{"formula": "Sm4Fe3GeO12", "sg": "R-3", "xc": "HSE06 hybrid DFT", "formation energy [eV/atom]": -2.63}
{"formula": "Fe5MnAs3", "sg": "Amm2", "xc": "GGA-PBE", "formation energy [eV/atom]": -0.09}
{"formula": "FeTc2Si", "sg": "Fm-3m", "xc": "r2SCAN meta-GGA", "formation energy [eV/atom]": -0.33}
{"formula": "Zn3CaNa2As4", "sg": "P2_1/m", "xc": "r²SCAN+rVV10", "formation energy [eV/atom]": -0.63}